crystal; space group; theory; result
FeIrNi₄; Cmmm, No. 65; r²SCAN + spin-orbit coupling; "orbital moment per Fe atom (M ∥ a) 0.074 μ_B; orbital moment per Ir atom (M ∥ a) 0.090 μ_B; m_orb(Fe) for M ∥ c 0.068 μ_B; m_orb(Ir) for M ∥ c 0.108 μ_B"
C14 Laves phase Co₂Nb; -; r²SCAN + spin-orbit coupling; "m_orb(Nb) for M ∥ c 0.017 μ_B; orbital moment per Nb atom (M ∥ a) 0.006 μ_B"
CMn₃; Cmcm, No. 63; r²SCAN + spin-orbit coupling; "m_orb(C) for M ∥ c -0.002 μ_B; orbital moment per C atom (M ∥ a) -0.001 μ_B"
LaFe4Sn6; I-42m; r²SCAN + spin-orbit coupling; "m_orb(La) for M ∥ c -0.007 μ_B; m_orb(Fe) for M ∥ c 0.069 μ_B; orbital moment per La atom (M ∥ a) -0.003 μ_B; orbital moment per Fe atom (M ∥ a) 0.079 μ_B"
Tl2MgMnO6; R3; r²SCAN + spin-orbit coupling; "m_orb(Mn) for M ∥ [−0.57 −0.25 1] -0.019 μ_B; m_orb(Mn) for M ∥ [0.11 1 0] -0.014 μ_B"
Cs2FeCrS4; Fddd; r²SCAN + spin-orbit coupling; "m_orb(Fe) for M ∥ c 0.040 μ_B; orbital moment μL of Fe for b-axis magnetisation 0.038 μ_B"
I₅KMnSn; C2/c, No. 15; r²SCAN + spin-orbit coupling; "m_orb(Mn) for M ∥ [1 0 0.24] 0.030 μ_B; orbital moment μL of Mn for b-axis magnetisation 0.029 μ_B"
Fe₆GeSi; P4/mmm, No. 123; r²SCAN + spin-orbit coupling; "m_orb(Si) for M ∥ c -0.003 μ_B; orbital moment per Si atom (M ∥ a) -0.003 μ_B"
HfPd₆V; P4/mmm, No. 123; r²SCAN + spin-orbit coupling; "m_orb(Hf) for M ∥ c -0.004 μ_B; m_orb(V) for M ∥ c 0.003 μ_B; orbital moment per Hf atom (M ∥ a) 0.001 μ_B; orbital moment per V atom (M ∥ a) -0.017 μ_B"
MgFePt2; P4/mmm; r²SCAN + spin-orbit coupling; "m_orb(Fe) for M ∥ c 0.067 μ_B; orbital moment per Fe atom (M ∥ a) 0.041 μ_B"
MnS₃Zr; P2₁/m, No. 11; r²SCAN + spin-orbit coupling; "orbital moment μL of Mn for b-axis magnetisation 0.006 μ_B; m_orb(Mn) for M ∥ [−0.58 0 1] 0.006 μ_B"
FrLiMnSe₂; I-4m2, No. 119; r²SCAN + spin-orbit coupling; "m_orb(Mn) for M ∥ c 0.019 μ_B; orbital magnetic moment of manganese with spins along [1 −1 0] 0.014 μ_B"
AgPd₆Rh; C2/m, No. 12; r²SCAN + spin-orbit coupling; "orbital moment μL of Rh for b-axis magnetisation 0.136 μ_B; m_orb(Rh) for M ∥ [−0.54 0 1] 0.125 μ_B; m_orb(Ag) for M ∥ [−0.54 0 1] 0.002 μ_B"
Co₃MnTi₂; P6₃/mmc, No. 194; r²SCAN + spin-orbit coupling; "m_orb(Ti) for M ∥ c -0.036 μ_B; m_orb(Mn) for M ∥ c 0.014 μ_B; orbital moment per Ti atom (M ∥ a) -0.033 μ_B; orbital moment per Mn atom (M ∥ a) 0.017 μ_B"
CrPt12Sn3; P4/mmm; r²SCAN + spin-orbit coupling; "m_orb(Cr) for M ∥ c 0.136 μ_B; orbital magnetic moment of chromium with spins along [110] 0.122 μ_B"
CsMnMo₂O₈; C2/m, No. 12; r²SCAN + spin-orbit coupling; m_orb(Mn) for M ∥ [−0.21 1 0.67] -0.006 μ_B
AlCl₆Mn; C2, No. 5; r²SCAN + spin-orbit coupling; "m_orb(Mn) for M ∥ [0.90 0 1] -0.003 μ_B; orbital moment μL of Mn for b-axis magnetisation -0.004 μ_B"
Cl₆HgMnTl₂; C2/m, No. 12; r²SCAN + spin-orbit coupling; "m_orb(Mn) for M ∥ [−0.14 0 1] 0.003 μ_B; orbital moment μL of Mn for b-axis magnetisation 0.003 μ_B"
NbCrGe; Pnma; r²SCAN + spin-orbit coupling; "m_orb(Cr) for M ∥ c -0.008 μ_B; orbital moment per Cr atom (M ∥ a) -0.007 μ_B"
FeNi₂S₄; Imma, No. 74; r²SCAN + spin-orbit coupling; "m_orb(Fe) for M ∥ c 0.034 μ_B; orbital moment per Fe atom (M ∥ a) 0.041 μ_B"
Mn₂Pd₆V; Fmmm, No. 69; r²SCAN + spin-orbit coupling; "m_orb(V) for M ∥ c 0.014 μ_B; m_orb(Mn) for M ∥ c 0.013 μ_B; orbital moment per V atom (M ∥ a) 0.019 μ_B; orbital moment per Mn atom (M ∥ a) 0.014 μ_B"
Ta2Fe3Ir; P63/mmc; r²SCAN + spin-orbit coupling; "m_orb(Ta) for M ∥ c -0.021 μ_B; orbital moment per Ta atom (M ∥ a) -0.007 μ_B"
AsFeO₆Ti; P-31c, No. 163; r²SCAN + spin-orbit coupling; "m_orb(Fe) for M ∥ c 0.015 μ_B; orbital magnetic moment of iron with spins along [1 −1 0] 0.017 μ_B"
FeMn₄Ni₁₅; P4/mmm, No. 123; r²SCAN + spin-orbit coupling; "m_orb(Fe) for M ∥ c 0.050 μ_B; orbital moment per Fe atom (M ∥ a) 0.049 μ_B"